Compound & Space group & Case & Theory & (001)[100] ideal shear strength [GPa] & γ at τ_max [%] \\
\hline
trigonal Al₄C₇Hf₄ & P-3m1, #164 & plane: (0 0 1), along: 1 0 0 & r²SCAN & 20.77 & 18 \\